When orthorhombic Pt2Rh2CuAl3 in Pmm2 (2:2 superlattice) is calculated with MACE-MPA-0 (machine-learned potential), the G_VRH is 64.14 GPa, the VRH Young's modulus is 173.2 GPa, the Hill-averaged Poisson ratio is 0.350, the polycrystalline P-wave velocity is 5.019 km/s, the transverse acoustic velocity v_T in polycrystalline form is 2.409 km/s and the Debye temperature from elastic constants is 335.3 K.
When tetragonal Zr2MnZn in P4/mmm is calculated with AM05, the reflectance at 589 nm is 56.64 %, the real refractive index (589 nm) is 3.906, the imaginary part of the refractive index at 589 nm is 3.458, the real refractive index (193 nm) is 1.141 and the imaginary part of the refractive index at 193 nm is 2.311.
We ran HSE12s on cubic LiCo2Si in Fm-3m and found that its cell volume per atom is 9.6 Å³/atom.
When tetragonal Al2S2Te in I4_1md is calculated with PET-OMat-S (machine-learned potential), the G_VRH is 17.16 GPa, the VRH Young's modulus is 41.76 GPa, the C11 is 54.39 GPa, the C12 is 6.96 GPa, the C13 is 13.30 GPa and the C33 is 45.49 GPa.
We ran PBEsol on hexagonal CaRu2Ni3 in P6/mmm and found that its E_f is 0.16 eV per atom.
Experiment gives SnO2 (phase not stated) a band gap of 3.5 eV (approximate value, undoped n-type). When fluorite-type tin(IV) oxide is calculated with HSE06, the calculated VBM–CBM gap is 1.82 eV.
We ran r2SCAN on monoclinic Pb3SnSeSTe2 in Pm (2:2 superlattice) and found that its real refractive index (193 nm) is 1.077 and its imaginary part of the refractive index at 193 nm is 1.632.
We ran PBEsol on cubic Nb3Te in Pm-3n and found that its cell volume per atom is 17.8 Å³/atom.